At the r2SCAN+D3(BJ) level, ZnAl2GeO6 [P-6m2] (under 1.5 GPa) shows an electronic density of states near the Fermi level (within about 0.2 eV) of 0.072 states/eV per atom. At the PET-MAD-S 1.6 (machine-learned potential) level, W5Mo3 [P2] (at 8 GPa) shows an atomic volume of 15.3 A^3/atom. At the DFT-r2SCAN level, the iridium cobalt silicide IrCo3Si4 [R3] ([0001]–[1-100] shear strain: +4.5%) shows an energy relative to the unstrained structure of 7.723 meV/atom and a stress in shear of 4.929 GPa. According to DFT-PBEsol, pyrochlore Cd2Ta2O7 ((001) in-plane biaxial strain of +1.5%) (remark: doubtful) has an energy relative to the unstrained structure of 4.800 meV/atom. At the TPSS level, TiSiO4 [Pmma] (+2.25% (001) biaxial strain, out-of-plane dimension fixed) shows a computed band-gap energy of 3.23 eV. At the DFT-PBEsol level, intermetallic Mo2Ru3Ag3 [Amm2] shows an electronic density of states near the Fermi level (within about 0.2 eV) of 0.675 states/eV per atom. According to DFT-PBE, NiHI [P6_3/mmc] (uniaxially strained by -1.5% along [0001]) has a mean transverse normal strain of 0.204 %. According to RPBE+SOC, the tin germanide Sn4Ge3 [C2/m] (remark: doubtful) has an electronic density of states near the Fermi level (within about 0.2 eV) of 0.476 states/eV per atom.